## GeRe$_{2}$O$_{6}$ (P$\bar{3}$1m, #162)
r2SCANh results
calculated band gap E$_{g}$: 1.1 eV

## ordered Mg$_{0.5}$Zn$_{0.5}$AlSbTe (Pmn2$_{1}$, #31)
MPB, on r2SCAN with the gap of HSE06 results
min. pitch of two adjacent waveguides operating at 633 nm: 514 nm

## MgCrVF$_{6}$ (Pmn2$_{1}$, #31)
r2SCAN meta-GGA results
bulk modulus K: 79 GPa

## NaBa7Fe2Ti3Nb3O24 (R3m)
PBEsol+U results
lowest principal piezoelectric d coefficient (E ∥ polar axis): 5.6 pC/N
largest squared coupling factor of the thickness-shear mode: 24.2 %
maximum effective transverse piezoelectric coefficient e$_{31}$,f: 4.17 C/m2
highest thin-film figure of merit for energy harvesting (e31,f²/ε): 13.4 GPa

## Mg$_{5}$Ga$_{6}$O$_{14}$ (C2/m, #12)
r2SCAN meta-GGA results
bulk modulus K: 168 GPa

## Cs5RbIn2Bi2As2 (C2/m)
HSE06 hybrid DFT results
calculated band gap E$_{g}$: 1.1 eV

## AgCuCo$_{2}$O$_{4}$ (R$\bar{3}$m, #166)
r2SCAN+U results
rigidity modulus: 65 GPa
Young modulus: 175 GPa

## YCuO$_{2}$ (Pnnm, #58)
r2SCAN+U results
magnetic moment per atom: 0.0 μB/atom

## ordered Mg$_{0.5}$Zn$_{0.5}$O (Cmmm, #65)
r2SCAN meta-GGA results
formation energy from the elements: -2.2 eV/atom

## Mg$_{5}$ZrTa$_{2}$N$_{8}$ (P$\bar{1}$, #2)
r2SCAN meta-GGA results
magnetic moment per atom: 0.0 μB/atom

## orthorhombic MgSiN$_{2}$ (Pna2$_{1}$, #33)
HSE06 hybrid DFT results
calculated band gap E$_{g}$: 5.5 eV
lab value: band gap 5.6 eV (X-ray emission and absorption)

## Rb$_{2}$CdGeTe$_{4}$ (I$\bar{4}$2m, #121), temperature: 300
HSE06 hybrid DFT results
BTE-calculated κ$_{latt}$ in the direction of easiest heat flow at 300 K (DFT-HSE06): 1.15 W m-1 K-1
direction-averaged LTC in the isotopically pure limit at 300 K (phonon BTE at the HSE06 level): 0.66 W m-1 K-1
proportion of heat-carrying phonon scattering due to 4-phonon interactions at 300 K (Peierls-Boltzmann equation, HSE06 hybrid functional): 15.9 %
phonon mean free path at 50% cumulative lattice thermal conductivity at 300 K (BTE, HSE06): 8.7 nm
κ$_{ph}$(300 K) along a from HSE06 Boltzmann transport calculations: 0.40 W m-1 K-1
lattice thermal conductivity κ$_{b}$ at 300 K from HSE06 BTE calculations: 0.40 W m-1 K-1

## VO$_{2}$ (P2$_{1}$/c, #14)
r2SCAN meta-GGA results
D$_{calc}$: 4.18 g/cm³
energy above the lowest-energy combination of other phases: 31 meV atom⁻¹
cohesive energy: 6.06 eV/atom
lab value: density 4.65 g/cm³ (monoclinic, X-ray density), cohesive energy 5.9241 eV per atom (monoclinic, 0 K)

## MnCuAs (Pnma, #62)
r2SCAN meta-GGA results
D$_{calc}$: 7.06 g/cm³
energy above the lowest-energy combination of other phases: 49 meV atom⁻¹
cohesive energy: 3.58 eV/atom

## Cs$_{2}$Ag$_{3}$ (P$\bar{3}$m1, #164), spin-orbit: if heavy
r2SCAN meta-GGA results
logarithmic average phonon frequency ω$_{log}$ in r2SCAN, including any spin-orbit correction: 3.7 meV
r2SCAN London penetration depth λ$_{L}$ in the clean limit, including any SOC correction: 61 nm
r2SCAN superconducting coherence length in the clean limit, including any spin-orbit correction: 1683 nm
product λ⟨ω²⟩ of EPC constant and mean square phonon frequency in r2SCAN, with any SOC correction: 15 meV²

## RaAu (Pnma, #62)
r2SCAN meta-GGA results
λ × mean-squared phonon energy: 11 meV²
logarithmic average phonon frequency ω$_{log}$ in r2SCAN: 5.5 meV